Computed values

| Crystal | System | Method | Remark | Result |
|---|---|---|---|---|
| OH-terminated m-ZrO₂(-111) (4.5 bridging OH nm⁻²) | C atom (bonded to 2 H, C and Al; C-C 1.53 Å, C-Al 2.01 Å) of intact adsorbed AlEt3, surface coverage 0.75 nm⁻² | r²SCAN+rVV10 | a bond of the surface opens | shortest bond length C-H 1.10 Å; longest bond length C-H 1.11 Å; height above the adsorbate-free surface's top heavy atom 1.3 Å |
| amorphous Ta₂O₅ with 4.7 OH groups/nm² | C atom (in C2H6AlO; bonded to 3 H and C) of the adsorbed product of the step O-AlEt2* + H2O → O-AlEt(OH)* + C2H6 (earlier: AlEt3 monomer binds at O-H and loses Et as C2H6), surface coverage 0.79 nm⁻² | r²SCAN+rVV10 | one small patch, and a learned potential made the glass; the surface is metastable, as it has a lower form; the product may have lower forms | shortest bond length C-H 1.09 Å; longest bond length C-H 1.10 Å; bond length C-C 1.53 Å; height above the adsorbate-free surface's top heavy atom 0.4 Å |
| bare (010) surface of NiSi (space group Pnma, b < a and b < c) | C atom (bonded to 2 H, N and C; one of 6 alike) of intact adsorbed Ta(NtBu)(NEt2)3, surface coverage 0.44 nm⁻² | r²SCAN+rVV10 | the thin slab distorts; the surface is metastable, as it has a lower form | shortest bond length C-H 1.09 Å; longest bond length C-H 1.10 Å; bond length C-N 1.46 Å; bond length C-C 1.52 Å; height above the adsorbate-free surface's top heavy atom 4.9 Å |
| bare α-Al2O3(0001) | C atom (in C2H6ClSi; bonded to 3 H and Si; C-Si 1.88 Å) of reacted SiMe2Cl2 (split into C2H6ClSi (on O) and Cl (on Al)), coverage 0.73 per nm² | r²SCAN+rVV10 | other products may be lower | shortest bond length C-H 1.09 Å; longest bond length C-H 1.11 Å; height above the adsorbate-free surface's top heavy atom 2.4 Å |
| W(110) (clean surface) | C atom (bonded to 3 H and C; 2.8 Å above the adsorbate-free surface's top heavy atom) of intact adsorbed ZnEt2, surface coverage 0.88 nm⁻² | r²SCAN+rVV10 | at best metastable, as a reacted form is lower | shortest bond length C-H 1.09 Å; longest bond length C-H 1.12 Å; bond length C-C 1.52 Å |
| Al(111) (clean surface) | C atom (in C3H9Pt; bonded to 3 H and Pt; C-Pt 2.20 Å) of reacted Pt(MeCp)Me3 (split into C3H9Pt (on Al) and C6H7 (on Al)), surface coverage 0.91 nm⁻² | r²SCAN+rVV10 | other products may be lower | shortest bond length C-H 1.09 Å; longest bond length C-H 1.10 Å; height above the adsorbate-free surface's top heavy atom 2.7 Å |
| H-covered Ru(0001) (θ = 1 ML, fcc sites) | C atom (bonded to 2 H and 2 C) of intact adsorbed (3-aminopropyl)triethoxysilane, surface coverage 0.63 nm⁻² | r²SCAN+rVV10 | at best metastable, as a reacted form is lower | shortest bond length C-H 1.09 Å; longest bond length C-H 1.10 Å; shortest bond length C-C 1.52 Å; longest bond length C-C 1.55 Å; height above the adsorbate-free surface's top heavy atom 4.7 Å |
| hydroxylated (0001) slab of wurtzite ZnO (bridging OH: 5.6 nm⁻²) | C atom (in C8H21N2Sn; bonded to 3 H and C; one of 3 alike) of the adsorbed product of the step O-H* + Sn(tBu)(NMe2)3 → O-Sn(tBu)(NMe2)2* + HNMe2, surface coverage 0.92 nm⁻² | r²SCAN+rVV10 | the slab has an unscreened polarization field; the product may have lower forms | shortest bond length C-H 1.09 Å; longest bond length C-H 1.10 Å; bond length C-C 1.53 Å; height above the adsorbate-free surface's top heavy atom 4.2 Å |